Calculated properties

1. rhodium silicide (RhSi) in #62, one added atom of phosphorus, in a Si site, the original Si pushed off it: DFT (r2SCAN) (remark: may depend on the cell's size; probably only metastable against splitting into two defects) defect relaxation volume (192-site supercell) 14.9 Å3, shortest defect–Rh distance 2.32 Å, Q_Bader(P), defect atom -0.13 e
2. SiClN(CH3)2(ads) → N(CH3)2(ads) + SiCl(ads) on ScSi(010) (Sc/Si termination, cell axes c < a < b): rev-vdW-DF2 (remark: not checked against measurements; a bond is so stretched that an adsorbate may be little more than its pieces) reaction energy with each species adsorbed separately -0.83 eV
3. diamond cubic Si in Fd-3m, Ga on Si's site next to Pt on Si's site, charge 0, spin 1/2, about Cs symmetry, nucleus: Pt with 3 Si at 2.33 to 2.35 Å and 1 Ga at 2.50 Å, part of the defect and with the most spin: hybrid DFT (HSE06) spin-up minus spin-down electron count in the atom's Voronoi cell 0.214 electrons, s-orbital spin population in the atom's PAW sphere -0.002 electrons, site-projected net spin of p character (PAW sphere) 0.027 electrons, integrated d spin density inside the atomic PAW sphere 0.065 electrons
4. zirconium disilicide (ZrSi2) in #63, molybdenum diffusing interstitially, unit cell chosen so that c < a < b: DFT (r2SCAN) Bader atomic charge of molybdenum in the transition-state configuration -0.16 e, Mo magnetic moment at the saddle point 0 μB, saddle-point relaxation volume 19.5 Å3, shortest Mo–Si separation in the transition-state geometry 2.38 Å, shortest Mo–Zr separation in the transition-state geometry 2.74 Å
5. 3C-silicon carbide, antisite carbon on the silicon sublattice neighboring hydrogen at an interstitial site, 3C polytype, charge 0, spin 1/2, about C3v symmetry, nucleus: C with 1 H at 1.09 Å and 3 Si at 1.85 Å, 2.74 Å from the atom with the most spin: DD-PBE0 on HSE06 geometries isotropic HFCC for ¹³C 42.7 MHz, dipolar ¹³C hyperfine coupling constant T (A∥ = a_iso + 2T) 4.24 MHz, spin-up minus spin-down electron count in the atom's Voronoi cell 0.035 electrons
6. monolayer boron phosphide on a polar monolayer of α-In2Se3-type Ga2S3, 2×2 on √3×√3 cells, rotated by 30°, the polar layer strained to fit, the polar layer's dipole towards boron phosphide, which lies on its fourfold side: optB86b-vdW (remark: not checked against measurements) van der Waals gap (distance between facing atomic planes) 3.570 Å, vacuum-to-vacuum electrostatic potential step (top minus bottom) 1.409 V
7. MgO in Fm-3m, Pb on Mg's site, net spin 1 μB at charge +1 and 0 μB at charge 0: DFT (r2SCAN) (remark: such values missed their lab check) Franck–Condon relaxation energy in charge state +1 after a vertical transition from charge state 0 1.09 eV, Huang–Rhys factor on the q = +1 potential energy surface, starting from the q = 0 structure 14, ħω_eff, charge state q = +1, along the +1/0 configuration coordinate 76 meV, Franck–Condon relaxation energy in charge state 0 after a vertical transition from charge state +1 1.16 eV, Huang–Rhys factor on the q = 0 potential energy surface, starting from the q = +1 structure 14, ħω_eff, charge state q = 0, along the +1/0 configuration coordinate 79 meV
8. elementary step RuF5* + Al* ⟶ RuF4* + AlF* on Al-precovered Ru(0001) at 13.8 Al per nm², in-plane cell area 1.02 nm²: rev-vdW-DF2 (remark: this method missed its lab check on clean surfaces' barriers; the barrier may be too high, as the path starts above the reactants' lowest state; further bonds break past the saddle) ΔETS relative to the clean surface (gas-phase reference for both) -0.67 eV
9. a-InGaZnO4, bare surface, band of the antisymmetric C-H stretch of CH3 bonded to Ga (2 modes per cell) at the reacting site before the step AlMe2* → AlMe* + Me* (earlier: AlMe3 monomer dissociates at its bond to Me), in-plane cell area of 1.2 nm²: DFT-PBEsol (remark: one small patch, and a learned potential made the glass) mean bond length ⟨r⟩ of the stretching bonds 1.101 Å
10. polar Pca2₁ Hf0.75Zr0.25O2 containing La on 12.5% of cation sites together with compensating O-site vacancies on 3.12% of O sites, no applied stress, Hf21Zr7La4O62 quasirandom supercell (one configuration), homogeneous reversal via polar-spacer layer interchange: r2SCAN+rVV10 average displacement of the anions with respect to the cations 0.467 Å, effective charge per anion over the polarization reversal path -1.95 e
11. Mo in Im-3m, cleavage through a sheet of Rh on Mo sites in the (100) plane, 2.52 Rh per nm² or 1 per 4 primitive cells of the plane, neutral cell, cut between atomic planes 1.58 Å apart, with Rh on the relaxed surface after cleaving: DFT (r2SCAN) (remark: r2SCAN probably overstates the clean faces' magnetism) QTAIM atomic charge q(Rh) -0.83 e, nearest Rh–Mo separation 2.612 Å, height of rhodium relative to the outermost substrate atom -0.05 Å
12. monoclinic hafnium oxide in #14, sulfur replacing oxygen neighboring strontium replacing hafnium, lowest-energy configuration for each charge state: DFT (r2SCAN) (remark: not checked against measurements) relaxation volume for q = -2, EF at the VBM 17.2 Å3, relaxation volume (charge state -2, electron reservoir at the CBM) 15.5 Å3, dΔE_f/dε for (001) in-plane biaxial strain (positive in tension), q = -2, εF = 0 at the VBM -565 meV/%, formation energy change per unit tensile strain under [100] uniaxial stress, q = -2, EF at the valence band maximum -158 meV/%
13. Mo(110)/monoclinic HfO2(010)/Mo(110) heterostructure with 5.6 added O atoms per nm² and Y replacing one Hf atom, monoclinic HfO2 region, 10.5 Å away from the last atomic plane of the electrode at interface 2, bonded to 7×O, 9.4×10¹³ cm⁻²: LAK (remark: one site in one model) defect charge state q at the Fermi level of the electrode -1 e, Bader electrons gained by the electrode from the defect -0.40, net atomic charge of Y from Bader analysis 2.27 e
14. amorphous In-Ga-Zn-O (In:Ga:Zn = 2:1:3), O atom (of a hydroxyl; neighbours Zn at 1.99 Å (which has 4 O), Zn at 2.13 Å (4 O), Zn at 2.16 Å (5 O); H at 0.987 Å; 0.99 Å from the defect) at interstitial H (charge +1; as a hydroxyl; nearest metals Zn at 2.3 Å, Zn at 2.5 Å, Zn at 2.5 Å, Zn at 2.6 Å and Ga at 2.8 Å): LAK on r2SCAN geometries (remark: such values missed their lab check; a learned potential made the glass) C_Q(¹⁷O) -4.92 MHz, quadrupole asymmetry parameter η 0.49
15. the reaction Ta(CH3O)4(NH)* → Ta(CH3OH)(CH3O)3N* on N-terminated ε-TaN(10-11): rev-vdW-DF2 (remark: this method missed its lab check) transition-state energy relative to the adsorbed reactant 1.24 eV
16. gas-phase ion-pair formation e⁻ + CuCp(OH2) → Cu(OH2)⁺ + Cp⁻ + e⁻: CCSD(T)//ωB97X-D3(BJ) (remark: not checked against measurements) 0 K thermochemical threshold energy 7.71 eV
17. clean InP(111)A-2×2, reaction Si2H6(g) → SiH3* + SiH3* (dissociative adsorption; SiH3 goes to the In atom and SiH3 to the P atom) at two bonded surface atoms (bare In and bare P), 1.80 nm² cell: transition-state theory on rev-vdW-DF2//r2SCAN+rVV10 (remark: r2SCAN+rVV10 missed its lab check on barriers) log10(rate/s⁻¹) per free site from the gas at 1 Torr, 400 °C -6.2, log10(rate/s⁻¹) per free site from the gas at 1 Torr, 550 °C -4.7, log10(rate/s⁻¹) per free site from the gas at 1 Torr, 700 °C -3.7, lg(k/s⁻¹), adsorbed state → TS, at 400 °C 1.9, lg(k/s⁻¹), adsorbed state → TS, at 550 °C 3.7, lg(k/s⁻¹), adsorbed state → TS, at 700 °C 5.0
18. luzonite-type Ga3AlAs4, calcium replacing aluminum, ordered phase of the alloy: DD-RSH-CAM nearest-neighbor Ca-As distance (charge state 0) 2.75 Å, off-center distance of the Ca dopant, charge state 0 0.41 Å, nearest-neighbor Ca-As distance (charge state -1) 2.72 Å, off-center distance of the Ca dopant, charge state -1 0.04 Å
19. amorphous-phase Hf2Si2O5N2, reaction Hf-N + H2 → Hf-H + H-N of one molecule with one Hf-N bond, lowest located in a site search for this bond type: r2SCAN on r2SCAN+rVV10 geometries (remark: the same calculation in r2SCAN+rVV10 missed its lab check on reaction energies; a learned potential made the glass; the search is unsure in glasses with a metal; the attacked bond doesn't fully break) E(product) − E(empty glass) − E(free molecule) -0.39 eV
20. ML HfS2 atop polar ML CuBiP2S6, √3×√3 overlayer rotated by 30° on a 1×1 polar layer strained to match it, the polar layer's out-of-plane polarization pointing away from HfS2, which sits on the face lacking Cu: rev-vdW-DF2 (remark: not checked against measurements) van der Waals gap (distance between facing atomic planes) 3.040 Å, vacuum-to-vacuum electrostatic potential step (top minus bottom) -0.340 V
21. clean Nb(110), ordered monolayer of the phosphonic acid C12H27O3P (R-PO(OH)2 → RPO3H* + ½ H2, R = dodecyl), 3.72 × 10¹⁴ molecules/cm², 2 per cell: rev-vdW-DF2 (remark: this kind of calculation missed its lab check) monolayer height, measured from the uncoated surface's highest atom to the molecules' highest atom with H omitted 13.5 Å
22. amorphous In-Ga-Zn-O (In:Ga:Zn = 3:1:1), Zn atom (bonded to 5 O at 1.95 to 2.22 Å), defect-free quenched configuration #7: LAK on r2SCAN geometries (remark: such values missed their lab check; a learned potential made the glass; the sign means little, as η is near 1) QCC C_Q for Zn-67 -17.3 MHz
23. clean (0001) surface of β-Si3N4, surface Si atom (bonded to 4 N; 0.6 Å below the adsorbate-free surface's top heavy atom) beside reacted SF6 (split into F2S (on N) and 4 × F (on Si)), at a coverage of 0.67/nm²: r2SCAN ΔSCF on r2SCAN+rVV10 geometries (remark: its lab check passed, but had no case like this; the surface is metastable, as it has a lower form; other products may be lower) Si 2p3/2 binding energy (referenced to the vacuum level of the adsorbate-free surface, calibrated to one measured line) 107.46 eV, Si 2p3/2 relative binding energy (substrate line set to zero) 0.65 eV, initial-state Si 2p3/2 chemical shift referenced to the substrate signal 0.85 eV, final-state relaxation term in BE(Si 2p3/2) − BE(substrate Si 2p3/2) -0.20 eV
24. clean W(110), ordered monolayer of the thiol C8H18S (R-SH → RS* + ½ H2, R = octyl), 3.54 × 10¹⁴ molecules/cm², 1 per cell: rev-vdW-DF2 (remark: this kind of calculation missed its lab check; such changes were mostly too negative) work function change upon coating -1.81 eV
25. monoclinic gallium oxide, indium replacing gallium neighboring titanium replacing gallium, defect charge +1, Ga site with CN = 6, host d(Ga–O) = 1.94–2.07 Å: DFT (r2SCAN) (remark: such values missed their lab check, which had only other elements) initial-state Ga 2p core-level binding energy shift relative to the pristine crystal for an atom 4.6 Å from the defect center (higher value of 2 inequivalent site types at that distance) 0.46 eV
26. ZnO (hexagonal, P63mc) with 6.25% Mo occupancy on the Zn site (2.6×10²¹ cm⁻³), q = 0 dopants in a periodic supercell, undoped-host r2SCAN lattice parameters, site symmetry Cs, scalar-relativistic: DFT (r2SCAN) (remark: not checked against measurements; another form is close in energy, and other methods may prefer it) centroid of the second-lowest minority-spin Mo d band in the conduction band, measured from the valence band maximum 4.40 eV, onset of the second-lowest minority-spin Mo-d level in the conduction band above E_VBM 3.76 eV, upper edge of the second-lowest minority-spin Mo d level in the conduction band relative to the VBM 6.22 eV, electron occupancy of the next-to-lowest minority-spin Mo d level lying in the conduction band 0.0 %, Mo site share of the second-lowest spin-minority Mo d resonance in the conduction band 60 %
27. short-circuited TiB2(0001)/Ga0.67Sc0.33N(0001)/TiB2(0001) capacitor with a wurtzite film and Ti-terminated electrodes, film 8 cation planes thick, ordered alloy with zigzag chains of the rarer cation, AlB2-type TiB2 electrodes strained to fit it, single polarization domain: r2SCAN+rVV10 (remark: the same calculation in HSE06 missed its lab check; the electrode is strained by up to 5.3%; an interface reacted; rough, as the potential in the film isn't linear) Φn (P pointing away from the interface) 0.88 eV, Schottky barrier for electrons ΦBn (P toward the contact) 1.23 eV, hole barrier height for polarization directed away from the interface 2.56 eV, hole SBH at the interface on the head side of the polarization vector 2.20 eV
28. Ta2AlC in #194, scandium diffusing by the vacancy mechanism, from substitutional Sc on the Al sublattice plus an Al vacancy, the most stable pair having Sc on an Ta site: DFT (r2SCAN) (remark: this method missed its lab check) Ea for diffusion at constant cv 1.13 eV
29. 3R-molybdenum disulfide in #160, silver replacing molybdenum: DD-RSH-CAM (remark: less sure for a partly filled d or f shell; a lower state may be missing) (-/2-) charge transition level above the VBM 1.01 eV, (-/2-) charge transition level below the CBM 0.31 eV
30. CoSi in P213, interstitial B, most stable site, B next to 3 Si and 4 Co, B taken from α-rhombohedral B: PBEsol on rescaled r2SCAN geometries (remark: not checked against measurements) solution energy E_sol excluding zero-point energy 2.79 eV
31. vapor-phase protolysis CuI + CH3CH(CH3)OH -> Cu(CH3CH(CH3)O) + HI: CCSD(T)//ωB97X-D3(BJ) (remark: the same calculation in ωB97M-V missed its lab check on transition metals' reaction enthalpies) heat of reaction ΔH at 298 K 154.7 kJ mol⁻¹
32. one calcium atom on an unsupported 1H-MoTe2 monolayer with a pair of tellurium vacancies stacked directly above one another in the two faces, adsorbed state, 61-atom supercell of the sheet: HSE06+rVV10 on r2SCAN+rVV10 geometries HOMO energy referenced to vacuum at the atom-bearing face -4.67 eV, LUMO level, with the atom-side vacuum level as zero -3.51 eV